transition-state theory on rev-vdW-DF2//r2SCAN+rVV10 (no better than guessing on published processes) gives the initial uptake of bis(ethylbenzene)molybdenum with no inhibitor on bare Co(0001) versus amorphous SiO2 with 4.1 OH per nm² (precursor at 10 Pa) (remark: this method missed its lab check on sticking probabilities; first steps on ideal surfaces, not a film's selectivity; one patch of a glass that a learned potential made; the limits are for a further step that takes 1 s or no time; the slab has a lower form; this approach missed its lab check on selectivity; uptake on Co(0001) may be too high; uptake on SiO2 is rough) a lower limit of log10 of the uptake rate on Co(0001) over that on SiO2 (150 °C) of 6.5, a lower limit of log10 of the uptake rate on Co(0001) over that on SiO2 (250 °C) of 6.4, a lower limit of log10 of the uptake rate on Co(0001) over that on SiO2 (350 °C) of 6.3, a upper limit of log10 of the uptake rate on Co(0001) over that on SiO2 (150 °C) of 8.9, a upper limit of log10 of the uptake rate on Co(0001) over that on SiO2 (250 °C) of 10.9 and a upper limit of log10 of the uptake rate on Co(0001) over that on SiO2 (350 °C) of 12.3.